Computed values

According to DD-PBE0 on HSE06 geometries, a W-for-Zr substitution (W(Zr)) in m-zirconium(IV) oxide (charge +1, spin 1/2, about C1 symmetry, nucleus: Zr with 7 O at 2.04 to 2.27 Å, 3.33 Å from the atom with the most spin) (remark: hardly checked against measurements for such a metal; the isotropic part lacks core polarization) has a ⁹¹Zr anisotropic hyperfine coupling constant b (A∥ = a + 2b) of -0.58 MHz.